DFT results

product complex for MoCl₅ + Si(OSiH₃)₃ → MoCl₄ + SiCl(OSiH₃)₃ in the gas phase, triplet; second reactant: a molecular model of an E′ centre, which is a threefold Si with an unpaired electron; surface modeled: silica / ωB97M-V//ωB97X-D3(BJ) (remark: not checked against measurements) / enthalpy minus the summed enthalpies of the isolated reactants, all at 298 K: -384.0 kJ mol⁻¹
the reactant complex of the gas-phase reaction Zr(N(CH3)2)4 + Si(NH2)4 → Zr(NHSi(NH2)3)(N(CH3)2)3 + HN(CH3)2, singlet; second reactant: a molecular model of an amino group; surface modeled: silicon nitride / PBE0-D3(BJ)//ωB97X-D3(BJ) (remark: not checked against measurements) / enthalpy minus the summed enthalpies of the isolated reactants, all at 298 K: -64.1 kJ mol⁻¹
the reactant complex of the gas-phase ligand exchange MoOF4 + SiH3N(CH3)2 → MoO(N(CH3)2)F3 + SiH3F, singlet / r2SCAN-D4//ωB97X-D3(BJ) (remark: not checked against measurements) / enthalpy minus the summed enthalpies of the isolated reactants, all at 298 K: -78.8 kJ mol⁻¹
reactant complex of the gas-phase oxidative addition Rh(Me-amd)(CO)2 + HCl → RhH(Me-amd)Cl(CO)2, singlet; Me-amd: N,N'-dimethylacetamidinate / r2SCAN-D4//ωB97X-D3(BJ) (remark: not checked against measurements) / enthalpy minus the summed enthalpies of the isolated reactants, all at 298 K: -36.7 kJ mol⁻¹